First-principles data

Task: estimate the r2SCAN result for Sr8O (space group Fm-3m).
Answer: volume 47 Å³ per atom

Task: estimate the r²SCAN+rVV10 result for LiZnSnSbO6 (space group R3).
Answer: volume 11 Å³ per atom

Task: estimate the r2SCAN result for Ta2In2C (space group P-3m1).
Answer: volume 17 Å³ per atom

Task: estimate the r2SCAN result for IrAsS (space group Pmn2_1).
Answer: volume 17 Å³ per atom

Task: estimate the HSE06 result for GaAlP2 (space group P-4m2).
Answer: volume 20 Å³ per atom

Task: estimate the r2SCAN result for Mg9In14GeS32 (space group Cmm2).
Answer: volume 22 Å³ per atom

Task: estimate the r2SCAN result for Lu3BiO6 (space group Ia-3).
Answer: volume 15 Å³ per atom

Task: estimate the HSE06 result for Ac2FeAlO6 (space group R-3).
Answer: volume 12 Å³ per atom

Task: estimate the r2SCAN result for RhSn10Ge4SbO32 (space group Fmmm).
Answer: volume 11 Å³ per atom

Task: estimate the r2SCAN result for Na2CuN (space group P-3m1).
Answer: volume 16 Å³ per atom

Task: estimate the r²SCAN+rVV10 result for RbLa2InGeTe2 (space group P6_3/mmc).
Answer: volume 34 Å³ per atom

Task: estimate the r2SCAN result for CsSc4FeIrTe2 (space group P4/mmm) (without spin polarization).
Answer: volume 26 Å³ per atom